Calculated properties

C1 Fe2 Si2 Y2 [C2/m], at 3 GPa
functional: r2SCAN
longest Y bond length in the first coordination shell: 2.548 Å
ΔV/V: -2.155 %

Y3Zn2CdIn6 [C2/m], +2% uniaxial strain along [010]
functional: r2SCAN
longest Y bond length in the first coordination shell: 3.260 Å
average strain perpendicular to the loading direction: -0.418 %

YP5 [P21/m], -1.6% uniaxial strain along [010]
functional: HSE06
longest Y bond length in the first coordination shell: 3.034 Å
average strain perpendicular to the loading direction: 0.400 %

thortveitite-type YDS, +1% biaxial strain in the (001) plane
functional: r2SCAN
longest Y bond length in the first coordination shell: 2.333 Å
relative change in the (001) interplanar spacing: -1.141 %

YClBr2 [C2/m], +2.25% biaxial strain in the (001) plane
functional: HSE06+D3
longest Y bond length in the first coordination shell: 2.809 Å
relative change in the (001) interplanar spacing: -0.830 %

In1 N6 Y5 [P2/m], +2.4% biaxial strain in the (010) plane
functional: HSE06
longest Y bond length in the first coordination shell: 2.512 Å
relative change in the (010) interplanar spacing: -1.156 %

YLuO3 [Pnma], +4.5% biaxial strain in the (001) plane
functional: r2SCAN
longest Y bond length in the first coordination shell: 2.559 Å
relative change in the (001) interplanar spacing: -3.672 %

M'-yttrium orthotantalate, -1% biaxial strain in the (100) plane
functional: r2SCAN
longest Y bond length in the first coordination shell: 2.494 Å
relative change in the (100) interplanar spacing: 0.665 %

ordered YSc₀.₅In₀.₅N₂ [Pmm2], -2.4% uniaxial strain along [001]
functional: r2SCAN
longest Y bond length in the first coordination shell: 2.427 Å
average strain perpendicular to the loading direction: 0.535 %

B2 Ni1 Y1 [Amm2], +1.5% uniaxial strain along [100]
functional: r2SCAN
longest Y bond length in the first coordination shell: 3.150 Å
average strain perpendicular to the loading direction: -0.247 %

yttrium monoaluminate perovskite, +2.4% uniaxial strain along [100]
functional: r2SCAN
longest Y bond length in the first coordination shell: 2.553 Å
average strain perpendicular to the loading direction: -0.610 %

RbCdYBr5Cl [P1], -1% uniaxial strain along [001]
functional: r2SCAN
longest Y bond length in the first coordination shell: 2.814 Å
average strain perpendicular to the loading direction: 0.229 %